First-principles data

Pb₂GeSi (C222); LDA (remark: doubtful: it includes the strain energy of another functional's geometry); E_form 0.4 eV per atom
Si₆GeC₅ (P31m), under uniaxial strain of -1.5% in the [11-20] direction; LAK; average electron effective mass 0.33 m₀
In₇GaAs₈ (Pm), (001) biaxial strain, ε = -0.75%; MACE-MPA-0 (machine-learned potential); atomic volume 29 Å3/atom
RhCuAl₄ (I422), under uniaxial strain of -1% in the [110] direction; PBE; lattice parameter a 6.022 Å; cell parameter along the c axis 5.071 Å; ρ 4.956 g cm⁻³; mean nearest-neighbour (NN) spacing 2.568 Å; min. Rh–1NN distance 2.535 Å; maximum first-shell Rh–neighbour separation r_max 2.593 Å
Sr₂PdZnO₄ (P4/mmm); PBEsol; ρ 5.005 g cm⁻³; mean nearest-neighbour (NN) spacing 2.046 Å; lattice parameter a 3.886 Å; cell parameter along the c axis 9.029 Å; mean bond length between the Zn site and its 2 nearest neighbours 1.765 Å
h-BN, under uniaxial strain of -3% in the [1-100] direction; rev-vdW-DF2; lattice parameter a 2.458 Å; cell parameter along the c axis 6.530 Å; ρ 2.367 g cm⁻³; mean nearest-neighbour (NN) spacing 1.419 Å; min. N–1NN distance 1.419 Å; maximum first-shell N–neighbour separation r_max 1.440 Å; vs expt.: unstrained BN (hexagonal, P63/mmc): a = 2.5, c = 6.66 Å (298 K), density 2.2 g/cm³
Rb2TaNbO6 (Fm-3m); PBEsol; isotropic Poisson ratio (VRH) 0.232; longitudinal acoustic velocity (polycrystalline average) 7.264 km s⁻¹; shear sound speed (polycrystalline) 4.292 km s⁻¹; Debye temperature Θ_D from the average sound velocity 601.2 K
Cs₂Cd₂Cl₃Br₃ (P-6m2); PBE; elastic tensor component C11 19.54 GPa; elastic tensor component C12 7.37 GPa; elastic tensor component C13 4.66 GPa; elastic tensor component C33 30.89 GPa; elastic tensor component C44 -0.98 GPa